Simulation summary

With r2SCAN meta-GGA, we obtain for tetragonal ScIr₂Si₂ (I4/mmm) a total magnetic moment per atom of 0.0 μB per atom. Calculations on CaPtAl (Cmcm) with r2SCAN meta-GGA yield a formation energy per atom of -1.0 eV/atom.